In<sub>3</sub>PAsSb (No. 156) was studied in GGA-PBE (remark: doubtful: it includes the strain energy of another functional's geometry), where its E<sub>f</sub> equals -0.15 eV atom⁻¹.
Substitutional Se on the Cl site in cubic antiperovskite Na<sub>3</sub>OCl (site fraction 1/8) was studied in r²SCAN, where its ΔE<sub>sub</sub> equals 2.43 eV.
The (010) surface plane of FeB-type ZrGe (film 7.9 angstroms in thickness) was studied in LDA (remark: doubtful: it includes the strain energy of another functional's geometry), where its surface energy σ equals 1.81 J m-2.
The (110) surface plane of Cs<sub>2</sub>CaZnBr<sub>6</sub> (No. 225) (film 11.8 angstroms in thickness) was studied in PET-OMat-S (machine-learned potential), where its surface energy σ equals 0.18 J m-2.
Within PET-OMat-S+D3(BJ) (machine-learned potential), In<sub>5</sub>GaAs<sub>6</sub> (No. 8) is found to have an E<sub>f</sub> of -0.18 eV atom⁻¹.
The (100) surface of Ga3NSb2 (I-4m2) (3.9 Å film) was studied in GGA-PBEsol, where its work function equals 4.44 eV.
Within HSE06@PBE, the (100) surface plane of theta-Al<sub>2</sub>O<sub>3</sub> (film 11.5 angstroms in thickness) is found to have a calculated minimum direct band gap of 6.369 eV. Measurements on bulk Al2O3 (α, R-3c) find a band gap of 8.8 eV (direct).
Within PBE+D3(BJ), neutral Li in an interstitial position in rutile GeO<sub>2</sub> (No. 136) (24 atoms/cell) is found to have a calculated largest gap near E<sub>F</sub> of 1.301 eV and a calculated occupied-unoccupied gap of 0.000 eV. Experimentally, undoped GeO2 (rutile, P42/mnm) has an optical gap of 5.35 eV (direct-allowed transition).